First-principles data

Formula  Symmetry  System  Functional  Calculated energy gap between occupied and unoccupied states [eV]
Hf2Ti2S5Se3  Pm  Bi substituting for Se (site 1 of 3), 1 in 6  HSE06+D3(BJ)  0.000